Computed values

When TaAl3 in I4/mmm (D022 structure, in shear on (110) along [1-11], other stresses relaxed) is calculated with r2SCAN, the length of the most stretched Ta–Al bond at 17.5% shear strain is 3.159 Å.